formula & space group & case & method & softest optical mode frequency at q = 0 (negative if unstable) [cm⁻¹] \\
\hline
KZnP & P63/mmc & +2% biaxial strain in the (0001) plane, other dimensions held & r2SCAN & 58.69 \\
wurtzite gallium monophosphide & - & uniaxial ε_[11̄00] = +1.5%, ε_⊥ = 0 & PBEsol & 74.17 \\